Compound  System  Functional  Remark  IR band intensity per simulation cell (electric field along the surface normal) [km/mol]
hydroxylated (101) face of α-cristobalite SiO<sub>2</sub> with 4.9 OH nm⁻² present as single silanols  band of the Ta-O stretch of OH bonded to Ta (the lower in wavenumber of 2 such; one mode per cell) at the reacting site before the step Ta-O-H* + HfCl4 → Ta-O-HfCl3* + HCl (earlier: TaCl5 binds at O-H and loses Cl as HCl, then H2O replaces the grafted group's Cl with OH, releasing HCl (four times)), cell covering 1.6 square nanometres  r2SCAN+rVV10  not checked against measurements  20